Formula	Symmetry	Method	Result
NiRu2Ir6	C2/m	r2SCAN	Ni 3d partial density of states at the Fermi level per eV per Ni atom 1.18; Ru 4d partial density of states at the Fermi level per eV per Ru atom 0.91; Ir 5d partial density of states at the Fermi level per eV per Ir atom 0.74
Ge2Nb2O7	P21	r2SCAN shifted to the HSE06 gap	theoretical offset of the absorption onset above the band gap 0.36 eV; energy at which direct absorption first reaches 10 per micrometre 3.42 eV; α$_{dir}$(589 nm) 0.00 per μm; η$_{max}$ of an ideal 0.5 μm thick solar cell (direct transitions only) 4.0 %
rhombohedral potassium nitrate	R3m, No. 160	r2SCAN + SOC	valence-band spin splitting 0.00 meV; conduction-electron spin splitting 0.00 meV
tetragonal TiIrAuZn	P4mm, No. 99	r2SCAN	absorption cross section per unit volume of a small sphere in water from 400 to 700 nm 13 μm²/μm³; absorption cross section per unit volume of a small sphere in water from 700 to 1350 nm 4.8 μm²/μm³